- intermetallic Y2Mg3Ni2 (C2/m, No. 12): r2SCAN meta-GGA 450 nm reflectance 58 %, 550 nm reflectance 53 %, 633 nm reflectance 60 %, 650 nm reflectance 61 %
- Ba2Sn4Bi5 (C2/m): r²SCAN+rVV10 450 nm reflectance 62 %, 550 nm reflectance 64 %, 633 nm reflectance 65 %, 650 nm reflectance 65 %